With LAK with a full core hole on r²SCAN geometries, we obtain for an O atom (neighbours In at 2.04 Å (which has 5 O), Zn at 2.06 Å (5 O), Zn at 2.12 Å (4 O), In at 2.13 Å (5 O)) in indium zinc oxide (amorphous, 1 In per 2 Zn) (defect-free, quenched sample 2, 1 eV broadening, energy scale calibrated to ZnO's measured peak) (remark: such values missed their lab check; a learned potential made the glass) a 5th peak energy in O K-XANES (of 5 peaks) of 545.7 eV.
With r²SCAN, we obtain for undissociated screw dislocation with interstitial N at its core, in germanium in Fd-3m (Burgers vector 1/2⟨110⟩, line along ⟨110⟩, core structure: glide set, reconstructed with a double period, one defect per 16.1 Å of line) a nearest-neighbor distance of N at the dislocation core, charge state -1 of 1.87 angstrom, a net atomic charge of N at the dislocation core from Löwdin population analysis, charge state -1 of -0.79 e, a core-centre distance of the minimum-energy site, charge -1 of 2.5 angstrom and an excess Voronoi volume of its most stable site in the clean dislocation core, for charge state -1 of 2.6 %.